Calculated properties

Compound	Case	Functional	Remark	Result
clean (0001) surface of ruthenium	reaction HfI4 → HfI3* + I* at a full inhibitor layer of acetylacetone (enol) (bound by Hacac → C5H7O2* + ½ H2; 2.5 per nm²), 1.57 nm² cell	optB88-vdW//r2SCAN+rVV10	not checked against measurements; other bonds change too; the inhibitors move aside, over an unknown barrier	final-state energy with products adsorbed, relative to reactants at infinite separation -2.18 eV
CH₃CH₂CH₂* dissociation to CH₃CH₂CH* + H* at the (321) surface of molybdenum	-	rev-vdW-DF2	not checked against measurements	reaction energy E_rxn, non-interacting separate adsorbates -0.11 eV